With GAM, we obtain for In substituting for Sn in SnWO5 (C2) (1 in 4) a total spin magnetic moment of the cell of 1 μ_B and a largest atomic spin magnetic moment of 0.691 μ_B.
With r²SCAN, we obtain for neutral V_Zn in hexagonal ZnS (36-atom supercell) (remark: doubtful: the moment doesn't fit the electron count, so bands are partly filled on this k-mesh) a total spin magnetic moment of the cell of 1.25 μ_B and a largest atomic spin magnetic moment of 0.173 μ_B.
Calculations on Al_Cd in CdCr2S4 (No. 141) (sublattice concentration 1/4) with r²SCAN (remark: doubtful: the moment doesn't fit the electron count, so bands are partly filled on this k-mesh) yield a total spin magnetic moment of the cell of 24.89 μ_B and a largest atomic spin magnetic moment of 3.169 μ_B.
Calculations on Cr_Ga (site 1 of 2) in γ-GaSe (sublattice concentration 1/14) with r2SCAN+D3(BJ) yield a total spin magnetic moment of the cell of 3 μ_B and a largest atomic spin magnetic moment of 3.182 μ_B.